First-principles data

Sc3Pt2Zn in P-3m1 by r2SCAN meta-GGA → scandium 3d occupation number per atom 1.9, occupied Sc 3d band center relative to the Fermi level -2.47 eV, platinum 5d occupation number per atom 9.0, occupied Pt 5d band center relative to the Fermi level -3.77 eV, zinc 3d occupation number per atom 9.9, occupied Zn 3d band center relative to the Fermi level -7.46 eV
Cs2MnSn3O8 in R3m by r2SCAN+U → cesium 5p occupation number per atom 5.9, mean energy of the filled cesium 5p states measured from the valence band edge -8.70 eV, manganese 3d occupation number per atom 5.2, mean energy of the filled manganese 3d states measured from the valence band edge -2.41 eV, tin 5s occupation number per atom 0.7, mean energy of the filled tin 5s states measured from the valence band edge -7.47 eV
InSn4Te5 in R-3m by r2SCAN+rVV10 → indium 5s occupation number per atom 1.5, occupied In 5s band center relative to the Fermi level -4.40 eV, indium 5p occupation number per atom 1.5, tin 5s occupation number per atom 1.9, occupied Sn 5s band center relative to the Fermi level -6.37 eV, tin 5p occupation number per atom 2.0
Ba6CuN2 in C2/m by r2SCAN+rVV10 → barium 5p occupation number per atom 6.0, occupied Ba 5p band center relative to the Fermi level -13.94 eV, copper 3d occupation number per atom 9.9, occupied Cu 3d band center relative to the Fermi level -2.72 eV, nitrogen 2p occupation number per atom 4.7, occupied N 2p band center relative to the Fermi level -1.87 eV
Ba8As5Br in I-4 by r2SCAN+rVV10 → bromine 4p occupation number per atom 5.8, mean energy of the filled bromine 4p states measured from the valence band edge -4.83 eV
K2AgSn3S8 in R3m by r2SCAN+rVV10 → tin 5p occupation number per atom 2.0, sulfur 3p occupation number per atom 4.7, occupied S 3p band center relative to the Fermi level -2.86 eV
Ti2AuIn in Pmmn by r2SCAN meta-GGA → indium 5p occupation number per atom 2.8, occupied In 5p band center relative to the Fermi level -2.98 eV
LaPtSn in P-62m by r2SCAN meta-GGA → lanthanum 5d occupation number per atom 2.2, occupied La 5d band center relative to the Fermi level -2.98 eV, lanthanum 4f occupation number per atom 0.2, occupied La 4f band center relative to the Fermi level -2.37 eV, platinum 5d occupation number per atom 8.9, occupied Pt 5d band center relative to the Fermi level -3.75 eV
Hf3Pd4Bi4 in I-42m by r2SCAN meta-GGA → hafnium 5d occupation number per atom 2.9, mean energy of the filled hafnium 5d states measured from the valence band edge -2.47 eV, palladium 4d occupation number per atom 9.2, mean energy of the filled palladium 4d states measured from the valence band edge -3.86 eV, bismuth 6s occupation number per atom 1.7, mean energy of the filled bismuth 6s states measured from the valence band edge -11.32 eV
Cs2EuI2Cl2 in I4/mmm by r2SCAN+rVV10 → cesium 5p occupation number per atom 6.0, mean energy of the filled cesium 5p states measured from the valence band edge -10.15 eV, europium 5d occupation number per atom 1.1, europium 4f occupation number per atom 7.0, mean energy of the filled europium 4f states measured from the valence band edge -0.12 eV, iodine 5p occupation number per atom 5.6
Hf4AlSnC2 in P-6m2 by r2SCAN meta-GGA → hafnium 5d occupation number per atom 3.0, occupied Hf 5d band center relative to the Fermi level -2.99 eV, aluminum 3p occupation number per atom 2.2, occupied Al 3p band center relative to the Fermi level -2.31 eV, tin 5s occupation number per atom 1.4, occupied Sn 5s band center relative to the Fermi level -7.88 eV
CaRuO4F in C2/m by r2SCAN meta-GGA → ruthenium 4d occupation number per atom 5.2, mean energy of the filled ruthenium 4d states measured from the valence band edge -6.76 eV, oxygen 2p occupation number per atom 4.7, mean energy of the filled oxygen 2p states measured from the valence band edge -4.04 eV, fluorine 2p occupation number per atom 5.8, mean energy of the filled fluorine 2p states measured from the valence band edge -2.49 eV